Simulation summary

Within optB88-vdW, tetragonal Mn2FePtPd2 (#99) (remark: not the ground state; doubtful: it includes the strain energy of another functional's geometry) is found to have an E_f of -0.14 eV atom⁻¹.
monoclinic Cd2Hf3O8 (#12) was studied in r2SCAN (remark: doubtful), where its hole effective mass (harmonic mean over directions) equals 1.682 m₀.
Within r2SCAN, trigonal LaAu2CuGa2 (#164) (fixed LaAu2AgGa2 cell) (remark: doubtful: this method may have relaxed the cell to another structure than the given one) is found to have an electronic density of states near the Fermi level (within about 0.2 eV) of 0.485 states/eV per atom.
Within r2SCAN, trigonal In2Al4N3As3 (#156) is found to have a cell volume per atom of 17.8 Å^3/atom.
Within PBEsol, rhombohedral Cu4AsN7 (#146) is found to have a cell volume per atom of 10.8 Å^3/atom.
Within MVS, rhombohedral HfV2C2 (#166) (+1.5% [11-20] uniaxial strain) is found to have an electronic density of states near the Fermi level (within about 0.2 eV) of 0.400 states/eV per atom.
trigonal CsMnFeCl6 (#163) was studied in HSE12s (remark: not the ground state), where its net magnetic moment μ equals 1.11 μ_B/atom.
tetragonal Pt3Ni3PdSi2 (#119) (at p = 6 GPa) was studied in PBEsol, where its cell volume per atom equals 14.1 Å^3/atom.